Computed values

ordered Sr₃.₅Ca₀.₅PtO₆ [R32] by r2SCAN -> effective mass of electrons in the (001) plane 4.1 mₑ, effective electron mass in the c direction 3.4 mₑ
Sc₃O₄I [Cmcm] by r2SCAN -> effective electron mass in the a direction 1.0 mₑ, effective electron mass in the c direction 1.7 mₑ, effective electron mass in the b direction 9.8 mₑ
CdSrRb₂Br₆ [P2₁/c] by r²SCAN+rVV10 -> effective mass of electrons at an angle of 7° to the crystallographic a axis 0.52 mₑ, conduction-band effective mass normal to that direction 0.45 mₑ
MgSrRaP₂ [Cmc2₁] by r²SCAN+rVV10 -> effective electron mass in the a direction 0.21 mₑ, effective electron mass in the c direction 0.67 mₑ, effective electron mass in the b direction 0.86 mₑ
NaHBrCl [Cm] by r²SCAN+rVV10 -> me* at 2° from c 0.26 mₑ, effective electron mass in the b direction 0.49 mₑ, electron effective mass at 2° from the normal to the bc plane 0.50 mₑ
CuMgSe₂O₆ [C2/m] by r2SCAN -> effective electron mass in the b direction 2.7 mₑ
HfMgO₃ [Cmcm] by r2SCAN -> effective electron mass in the a direction 0.41 mₑ, effective electron mass in the c direction 0.42 mₑ, effective electron mass in the b direction 0.45 mₑ
AgPbC₂O₆ [C2/c] by r2SCAN -> effective electron mass in the b direction 0.75 mₑ, effective mass of electrons at an angle of 2° to the crystallographic a axis 7.6 mₑ
Ni5Nb(PO4)6 [R3] by r²SCAN+U -> effective mass of electrons in the (001) plane 8.2 mₑ
WOCl₄ [I4] by r²SCAN+rVV10 -> effective mass of electrons in the (001) plane 2.1 mₑ, effective electron mass in the c direction 9.9 mₑ
ordered Rb₀.₅K₂.₅Bi [P3m1] by r²SCAN+rVV10 -> effective mass of electrons in the (001) plane 0.14 mₑ, effective electron mass in the c direction 0.10 mₑ
NiTi3V2(PO4)6 [R3] by r²SCAN+U -> effective mass of electrons in the (001) plane 25 mₑ, effective electron mass in the c direction 6.5 mₑ
MoThBa₂O₆ [I4/m] by r²SCAN+U -> effective mass of electrons in the (001) plane 0.75 mₑ
Ta₂MnO₆ [P3̄1m] by r²SCAN+U -> effective mass of electrons in the (001) plane 1.1 mₑ, effective electron mass in the c direction 2.5 mₑ
Ca7ZrN6 [Ibam] by r2SCAN -> effective electron mass in the c direction 0.43 mₑ, effective electron mass in the a direction 0.44 mₑ, effective electron mass in the b direction 0.50 mₑ
C₂H₄AgN₅O₅ [Cc] by r²SCAN+rVV10 -> effective electron mass in the c direction 6.5 mₑ, effective electron mass in the a direction 36 mₑ
TlHCO₂ [Pnna] by r2SCAN -> effective electron mass in the a direction 0.40 mₑ, effective electron mass in the b direction 0.92 mₑ, effective electron mass in the c direction 1.0 mₑ
RbNpGeO5 [C2/c] by r2SCAN -> me* at 8° from c 4.2 mₑ, electron effective mass at 8° from the normal to the bc plane 6.4 mₑ, effective electron mass in the b direction 18 mₑ
YSbO₄ [P1̄] by r2SCAN -> electron effective mass at 2° from the normal to the bc plane 0.49 mₑ, conduction-band effective mass 3° off the ac-plane normal 0.56 mₑ, me* at 3° from c 0.66 mₑ
ZnAs₂O₄ [P4₂/mbc] by r2SCAN -> effective mass of electrons in the (001) plane 1.2 mₑ, effective electron mass in the c direction 0.78 mₑ
Ba3Sc2UO9 [P-3m1] by r2SCAN -> effective electron mass in the c direction 27 mₑ
In₂CdI₂Cl₂ [C2/m] by r²SCAN+rVV10 -> effective electron mass in the b direction 0.46 mₑ, effective mass of electrons at an angle of 15° to the crystallographic a axis 0.83 mₑ, me* at 15° from the ab-plane normal 1.6 mₑ
MgKP₃O₉ [R3] by r2SCAN -> effective mass of electrons in the (001) plane 0.58 mₑ, effective electron mass in the c direction 0.54 mₑ
TiF4 [P-1] by r²SCAN+rVV10 -> effective mass of electrons at an angle of 6° to the crystallographic a axis 12 mₑ, me* at 16° from c 50 mₑ